Crystal & System & Theory & Average distance between the defect C atom and 3 neighboring Mo atoms [Å] \\
\hline
2H-MoS₂ & substitutional C on the S site (C_{S}), 2H, expt. lattice, q = -1, defect point group C_3v & RPBE & 2.045 \\